* Y3Zr2N4 (space group P-3m1), W substituting for Zr, 1 in 8: DFT-PBEsol substitution energy 3.5 eV
* K4H2ClBr (space group P2/m), neutral F interstitial, 32-atom cell: DFT (r2SCAN) greatest distance moved by any host atom 2.845 Å